{"formula": "the reaction CH3CH2OH* → CH3CH2O* + H* on Ir(111) precovered with 2.5 Me-amd per nm²", "case": "1.61 nm² cell, Me-amd: N,N'-dimethylacetamidinate", "xc": "harmonic transition-state theory on r2SCAN+rVV10//rev-vdW-DF2", "remark": "the same calculation in rev-vdW-DF2 missed its lab check on clean surfaces' barriers", "log10 k_fwd (s⁻¹) at 200 °C": 7.2, "log10 k_fwd (s⁻¹) at 300 °C": 8.0, "log10 k_fwd (s⁻¹) at 400 °C": 8.6, "common logarithm of the rate constant of the back reaction in s⁻¹ per site, at 300 °C and unit coverages": 7.9}
{"formula": "beta-Ga2O3", "sg": "C2/m", "case": "interstitial C, charge +4", "xc": "GGA-PBEsol", "remark": "rough, as a distortion around the defect is nearly unstable", "bond-stretching force constant k between C and its nearest O neighbor [eV/Å²]": 43.7, "k_stretch(C–O) for the 2nd–3rd closest O atoms to C [eV/Å²]": 27.1}
{"formula": "melt-quenched amorphous InGaZnO4 (quench rate 3 K/ps)", "case": "H atom (neighbours In at 1.93 Å (which has 5 O), In at 2.02 Å (4 O); nearest O at 2.63 and 2.63 Å) at an O vacancy holding two H (charge +2; as one H on metal and a hydroxyl; the missing O was bonded to 2 In and 2 Zn; nearest metals In at 2.1 Å, In at 2.1 Å, Zn at 2.2 Å, Zn at 2.5 Å and Ga at 3.4 Å)", "xc": "LAK on r2SCAN geometries", "remark": "such values missed their lab check, which had only other elements; a learned potential made the glass; the sign means little, as η is near 1", "²H quadrupolar coupling constant (C_Q) [MHz]": 0.030, "η (EFG)": 0.93}
{"formula": "ZrO2(-111) (monoclinic, hydroxylated, bridging OH at 4.5 nm⁻²)", "case": "surface Zr atom (bonded to 6 O; 1.8 Å below the adsorbate-free surface's top heavy atom) beside reacted Hf(NEt2)4 (turned into C16H41HfN4 (with H from the slab, on O)), adsorbed at an areal density of 0.56/nm²", "xc": "r2SCAN on r2SCAN+rVV10 geometries", "remark": "other products may be lower", "initial-state Bader charge of Zr (no core hole) [e]": 2.62, "Bader charge of Zr with the core hole (hole charge included) [e]": 2.66}
{"formula": "GeF3-NH2 + H3PO4 reaction in water (Ge–N cleavage, cluster model of an oxidized Ge nitride surface)", "case": "3 additional explicit waters, etchant concentration 1 mol/L, associative mechanism, alternative to the lowest-energy path located", "xc": "LC-ωPBE-D3(BJ)/SMD//B3LYP-D4", "remark": "this method missed its lab check; rough, as a constrained structure stands in for a saddle", "Gibbs free energy of activation ΔG‡ at 25 °C for the greatest climb from the reactants or any previously reached minimum [kJ mol⁻¹]": 93.5}
{"formula": "TiN(001)–monoclinic HfO2(010)–TiN(001) sandwich structure", "case": "O atom (bonded to 4 Hf at 2.09 to 2.48 Å; 2.5 Å from the defect's centre; 4.2 Å into the monoclinic HfO2(010) from the electrode's outer plane) at an O vacancy (4.4 Å into the monoclinic HfO2(010) from the electrode's outer plane) in a stack", "xc": "r2SCAN ΔSCF", "remark": "atoms' shifts narrowly missed their lab check; one small model of the interface; the stack has a lower, rebuilt form; the shift's zero is unsure by a few tenths of an eV", "O 1s XPS chemical shift relative to the average binding energy 3–5.5 Å from the metal electrode in defect-free monoclinic HfO2(010) [eV]": 0.29}
{"formula": "gas-phase proton-transfer reaction Ga(OH)2F + H2O → Ga(OH)3 + HF", "xc": "collision-limit rate theory on r2SCAN-D4//ωB97X-D3(BJ)", "remark": "the same calculation in ωB97M-V missed its lab check on rates; no saddle was found, and the real rate may be far lower", "upper-bound log₁₀[k∞(100 °C)/(cm³ molec⁻¹ s⁻¹)]": -13.9, "upper-bound log₁₀[k∞(200 °C)/(cm³ molec⁻¹ s⁻¹)]": -13.0, "upper-bound log₁₀[k∞(300 °C)/(cm³ molec⁻¹ s⁻¹)]": -12.3, "upper-bound log₁₀[k∞(400 °C)/(cm³ molec⁻¹ s⁻¹)]": -11.9}
{"formula": "tetragonal hafnium(IV) silicate", "sg": "I4_1/amd", "case": "titanium-lanthanum pair (Ti_Hf–La_Hf), charge +1, spin 1, about C1 symmetry, nucleus: Ti with 7 O at 1.91 to 2.10 Å, part of the defect, 3.03 Å from the atom with the most spin", "xc": "PBEsol on HSE06 geometries", "remark": "not checked against measurements", "nuclear quadrupole coupling constant CQ of ⁴⁷Ti [MHz]": -14.3}
{"formula": "surface reaction IrF6(ads) → IrF5(ads) + F(ads) on IrAl(110) (Al/Ir termination, Al precoverage 3.9 nm⁻²)", "case": "A = 1.02 nm²", "xc": "rev-vdW-DF2", "remark": "this method missed its lab check on clean surfaces' barriers; only an estimate, as no saddle converged; the top lies below the separated reactants or products", "transition-state level on the energy profile, with the gas-phase reactant as zero [eV]": -7.83}
{"formula": "amorphous In-Ga-Zn oxide (In:Ga:Zn = 2:3:1)", "case": "Ga atom (bonded to 4 O; 3.75 Å from the defect) at an O vacancy (charge +2; the missing O was bonded to 2 Ga and 1 Zn; nearest metals Ga at 1.7 Å, Ga at 2.3 Å, Zn at 2.5 Å, Ga at 3.4 Å and Zn at 3.7 Å)", "xc": "LAK on r2SCAN geometries", "remark": "such values missed their lab check; a learned potential made the glass; includes a lasting rearrangement of the glass", "quadrupole interaction constant C_Q of the ⁷¹Ga nucleus [MHz]": 10.7}
{"formula": "TiCl4 adsorbed on Al-terminated γ-TiAl(110) precovered with 6.6 C2H5 per nm²", "case": "A = 1.37 nm²", "xc": "RPBE//rev-vdW-DF2", "remark": "the same calculation in rev-vdW-DF2 missed its lab check on clean surfaces; the surface itself rearranges; may include the slab's own magnetism; the program warned about an electronic state; an adsorbed state may be short-lived; may include a further rebuilding of the surface", "adsorption energy E_ads (negative = bound) [eV]": 0.17}
{"formula": "clean wurtzite ZnO(10-10)", "case": "surface Zn atom (bonded to 3 O, and to S of the adsorbate; level with the adsorbate-free surface's top heavy atom) beside intact adsorbed EtSH, adsorbed at an areal density of 0.75/nm²", "xc": "HSE06 ΔSCF on r2SCAN+rVV10 geometries", "remark": "its lab check passed, but had no case like this; its calibration, in a metal, may not carry over; at best metastable, as a reacted form is lower", "binding energy Eb of the zinc 2p3/2 level with respect to the vacuum level of the surface without adsorbates (calibrated to one measured line) [eV]": 1026.50}